Calculated properties

Within ωB97X-D3(BJ), the activated complex in the gas-phase protolytic reaction between TaH(CH3)2Cl2 and H2 that yields TaH2(CH3)Cl2 and CH4 (along the singlet reaction coordinate) is found to have a bond-breaking Ta···C distance of 2.37 Å, a Ta–C Mayer BO (bond being broken) of 0.70, a length of the H-H bond being cleaved of 0.96 Å, a breaking H···H Mayer bond order of 0.41, a forming Ta–H bond length of 1.88 Å and a Mayer bond order of the developing tantalum–hydrogen bond of 0.50.
The Ta_Ru-C_i pair in Ru (ruthenium metal) in P6_3/mmc (supercell size: 96 sites) was studied in r2SCAN, where its distance between the tantalum and carbon atoms in the most energetically favorable arrangement found equals 2.12 Å.
the gas-phase protolysis TaH3Cp2 + CH3C(O)OH → TaH3(CH3C(O)O)Cp + CpH was studied in ωB97X-D3(BJ), where its Ta–C bond distance (reacting bond, first reactant) equals 2.38 Å, its Mayer bond index for the Ta-C bond that reacts in the first reactant equals 2.00, its Hirshfeld charge q_Ta in reactant 1 equals 0.25 e, its d(H–O) of the reacting bond in the second reactant equals 0.97 Å and its Mayer bond order (MBO) of the reactive H–O bond in the second reactant equals 0.95.